First-principles data

| compound | symmetry | system | theory | result |
|---|---|---|---|---|
| Sb4S3Te3 | C2/m | uniaxial strain ∥ [001]: -1.2% | PBE+D3(BJ) | longest S bond length in the first coordination shell 3.091 Å; ⟨ε_⊥⟩ 0.376 % |
| HfSnS4 | P2/m | +3% isotropic strain within the (100) plane | PBE+D3(BJ) | longest S bond length in the first coordination shell 2.653 Å; perpendicular strain ε_⊥ along the (100) normal -2.596 % |
| AgGaSeS | I212121 | - | r²SCAN | longest S bond length in the first coordination shell 2.547 Å |
| Mg3Se2S | Cmc21 | +0.5% isotropic strain within the (010) plane | PBEsol | longest S bond length in the first coordination shell 2.459 Å; perpendicular strain ε_⊥ along the (010) normal -0.557 % |
| Cd6SSe2Te3 | Cm | -1.5% isotropic strain within the (001) plane | PBE | longest S bond length in the first coordination shell 2.637 Å; perpendicular strain ε_⊥ along the (001) normal 1.701 % |
| WMo3S8 | Cm | uniaxial strain ∥ [001]: +1% | PBE+D3(BJ) | longest S bond length in the first coordination shell 2.416 Å; ⟨ε_⊥⟩ -0.215 % |
| AlTaS4 | Cmmm | -2% uniaxial strain along [100] | PBEsol | longest S bond length in the first coordination shell 2.532 Å; ⟨ε_⊥⟩ 0.301 % |
| BaAg2SnS4 | I222 | - | r²SCAN | longest S bond length in the first coordination shell 2.460 Å |
| Ge2STe | Cm | under an applied pressure of 4 GPa | r²SCAN | longest S bond length in the first coordination shell 2.537 Å; change in cell volume -9.877 % |
| Sn3S2Se | Immm | - | PBEsol | longest S bond length in the first coordination shell 2.909 Å |
| AgCuS2 | P21/c | +0.75% biaxial strain in the (001) plane | PBE | longest S bond length in the first coordination shell 2.545 Å; perpendicular strain ε_⊥ along the (001) normal -0.824 % |
| In6Te2Se3S | Cm | -4.5% biaxial strain in the (010) plane | PBE+D3(BJ) | longest S bond length in the first coordination shell 2.580 Å; perpendicular strain ε_⊥ along the (010) normal 3.150 % |
| Na2Bi2S3Te | Cm | +1.6% uniaxial strain along [100] | PBE | longest S bond length in the first coordination shell 3.326 Å; ⟨ε_⊥⟩ -0.297 % |
| CoSO4 | Cmcm | -1.2% isotropic strain within the (100) plane | r²SCAN | longest S bond length in the first coordination shell 1.495 Å; perpendicular strain ε_⊥ along the (100) normal 0.761 % |
| Zn2Hg2S2TeSe | Pm | -1% isotropic strain within the (001) plane | PBE | longest S bond length in the first coordination shell 2.614 Å; perpendicular strain ε_⊥ along the (001) normal 0.940 % |
| LiCo2S2O2 | Cm | +1.6% isotropic strain within the (001) plane | PBEsol | longest S bond length in the first coordination shell 2.420 Å; perpendicular strain ε_⊥ along the (001) normal -1.717 % |
| CuHg3S4 | Pmm2 | +1% biaxial strain in the (010) plane | PBEsol | longest S bond length in the first coordination shell 2.559 Å; perpendicular strain ε_⊥ along the (010) normal -1.026 % |
| TaMo2ReS8 | P2/m | under an applied pressure of 1.5 GPa | r2SCAN+D3(BJ) | longest S bond length in the first coordination shell 2.438 Å; change in cell volume -2.911 % |
| Cu2SnS3 | Cm | uniaxial strain ∥ [100]: +1% | r²SCAN | longest S bond length in the first coordination shell 2.524 Å; ⟨ε_⊥⟩ -0.370 % |
| ZrPtS4 | P2/c | at 2 GPa | PBE+D3(BJ) | longest S bond length in the first coordination shell 2.572 Å; change in cell volume -4.754 % |
| HfW3S4O4 | Cmmm | -0.75% isotropic strain within the (001) plane | PBE | longest S bond length in the first coordination shell 2.468 Å; perpendicular strain ε_⊥ along the (001) normal 0.658 % |
| Mo2S3Se | Imm2 | +3% biaxial strain in the (001) plane | PBE+D3(BJ) | longest S bond length in the first coordination shell 2.426 Å; perpendicular strain ε_⊥ along the (001) normal -0.838 % |
| Hf2ZrS6 | C2/m | -3% isotropic strain within the (001) plane | PBE+D3(BJ) | longest S bond length in the first coordination shell 2.534 Å; perpendicular strain ε_⊥ along the (001) normal 1.030 % |
| Sr3Nb2S7 | C2/m | under an applied pressure of 0.5 GPa | PBEsol | longest S bond length in the first coordination shell 2.459 Å; change in cell volume -0.622 % |